Calculated properties

clean (0001) surface of ruthenium, reaction [C4H9S]* + HfI4 → I* + [C4H9S]HfI3 at a full inhibitor layer of butanethiol (bound by BuSH → C4H9S* + ½ H2; 5.7 per nm²), 1.57 nm² cell by rev-vdW-DF2//r²SCAN+rVV10 (remark: not checked against measurements; a higher saddle may lie on the way; an inhibitor lifts off the surface, over an unknown barrier; includes a rearrangement of the surface; the top may be a constrained point on the way into the layer) -> ΔE‡ relative to the separated reactants 2.28 eV
bare Cu(111), reaction HfCp(NMe2)3 → C11H22HfN3* + H* (by C-H scission; HfCp(NMe2)3 = (cyclopentadienyl)tris(dimethylamido)hafnium) at a full inhibitor layer of 3-hexyne (bound by hexyne → C6H9* + ½ H2; 2.7 per nm²), less one molecule per cell,, 1.48 nm² cell by rev-vdW-DF2//r²SCAN+rVV10 (remark: not checked against measurements; an unconfirmed saddle; the inhibitors move aside, over an unknown barrier) -> ΔE‡ relative to the separated reactants 0.28 eV, surface reaction barrier starting from the adsorbed state 1.12 eV, ΔETS, inhibited minus uninhibited surface, each at its best site 0.62 eV
amorphous SiO₂ with 4.1 OH/nm², reaction [C2H3O2]* + Hf(MeCp)2Me(OMe) → Me* + [C2H3O2]Hf(MeCp)2(OMe) (Hf(MeCp)2Me(OMe) = methoxo(methyl)bis(methylcyclopentadienyl)hafnium) at a full inhibitor layer of acetic acid (bound by AcOH + OH* → C2H3O2* + H2O; 3.4 per nm²), 1.45 nm² cell by rev-vdW-DF2//r²SCAN+rVV10 (remark: not checked against measurements; an unconfirmed saddle; one patch of a glass that a learned potential made; the slab has a lower form) -> ΔE‡ relative to the separated reactants 1.11 eV, surface reaction barrier starting from the adsorbed state 1.87 eV
a-Si₃N₄ with an areal density of 4.3 per nm² for NH₂ and 4.3 per nm² for NH, reaction Mo(cht)(CO)3 → Mo(cht)(CO)2* + CO (Mo(cht)(CO)3 = tricarbonyl(cycloheptatriene)molybdenum) at a full inhibitor layer of acetic acid (bound by AcOH + NH2* → C2H3O2* + NH3; 4.3 per nm²), less one molecule per cell,, 1.16 nm² cell by ωB97M-V//r²SCAN+rVV10 (remark: not checked against measurements; its edge-sharing tetrahedra may be unusually reactive; one patch of a glass that a learned potential made; the slab has a lower form) -> ΔE‡ relative to the separated reactants 0.46 eV, surface reaction barrier starting from the adsorbed state 1.42 eV, ΔETS, inhibited minus uninhibited surface, each at its best site -0.08 eV, reaction energy to the adsorbed products, relative to the separated reactants 0.20 eV, ΔE, separated reactants → separated products 0.42 eV
amorphous Al2O3 with 7.2 OH per nm², reaction [C5H7O2]* + MoOCl4 → Cl* + [C5H7O2]MoOCl3* at a full inhibitor layer of acetylacetone (enol) (bound by Hacac + OH* → C5H7O2* + H2O; 3.6 per nm²), 1.11 nm² cell by r²SCAN+rVV10 (remark: not checked against measurements; a higher saddle may lie on the way; an unconfirmed saddle; one patch of a glass that a learned potential made; the slab has a lower form) -> ΔE‡ relative to the separated reactants 2.19 eV
clean (110) surface of tungsten, reaction Hf(NEtMe)4 → Hf(NEtMe)3* + NEtMe* (Hf(NEtMe)4 = tetrakis(ethylmethylamido)hafnium) at a full inhibitor layer of pyridine (bound by pyridine → C5H4N* + ½ H2; 4.7 per nm²), less one molecule per cell,, 1.48 nm² cell by rev-vdW-DF2//r²SCAN+rVV10 (remark: not checked against measurements; from a constrained structure, not a true saddle) -> ΔE‡ relative to the separated reactants 2.72 eV, surface reaction barrier starting from the adsorbed state 3.65 eV, ΔETS, inhibited minus uninhibited surface, each at its best site 5.42 eV
amorphous SiN:H network in which H makes up 20% of the atoms (Si₄₄N₆₂H₂₆ cell), reaction Si-H + HBr → Si-Br + H2 of one molecule with one Si-H bond, lowest found in a search over such bonds by PBE0-D3(BJ) on r²SCAN+rVV10 geometries (remark: barely checked against measurements; the glass is a bond-switching model; probably about 0.2 eV too low, to judge by coupled cluster on molecules; the molecule may have easier ways to react) -> transition state energy ETS (referenced to the free gas and pristine glass) 0.72 eV
non-crystalline HfO₂, reaction Hf-O + H2 → Hf-H + H-O of one molecule with one Hf-O bond, at one 1.91 Å bond picked for a low product, with the attacked Hf bonded to 6 O, and the leaving O to 2 Hf at an angle of 140° to the bond by PBE0-D3(BJ) on r²SCAN+rVV10 geometries (remark: barely checked against measurements; a learned potential made the glass; other bonds change too; probably about 0.2 eV too low, to judge by coupled cluster on molecules; the search is unsure in glasses with a metal; the attacked bond doesn't fully break) -> transition state energy ETS (referenced to the free gas and pristine glass) 1.65 eV